## Rh7Pt5 (C2/m)
SG4 results
DOS within ~0.4 eV of E_F: 1.537 states/eV per atom

## HfIr2In (I4/mmm), neutral In_Hf, 32 atoms per supercell
HSE06 hybrid DFT results
DOS within ~0.4 eV of E_F: 0.190 states/eV per atom

## Sr2Au3Zn4Sn (P-4m2)
DFT-LDA results
DOS within ~0.4 eV of E_F: 0.436 states/eV per atom

## TaPt (Pmma), neutral v_Ta (site 2 of 2), 24 atoms per supercell
r²SCAN+SOC results
DOS within ~0.4 eV of E_F: 0.575 states/eV per atom

## Ag2Al (P-62m)
HSE06 hybrid DFT results
DOS within ~0.4 eV of E_F: 0.234 states/eV per atom

## V3Mo (Fm-3m), neutral Va_V (next to 4 Mo and 4 V), 32 atoms per supercell
mBEEF results
DOS within ~0.4 eV of E_F: 1.268 states/eV per atom

## TiNbRu2 (P4/mmm), vanadium substituting for niobium, 1 out of 8
DFT (PBEsol) results
remark: doubtful: the cells may differ in a second way, such as a distortion that only some of them made, so their differences needn't come from the stated change
DOS within ~0.4 eV of E_F: 0.793 states/eV per atom

## YPt5As (P4/mmm)
r²SCAN+SOC results
DOS within ~0.4 eV of E_F: 0.257 states/eV per atom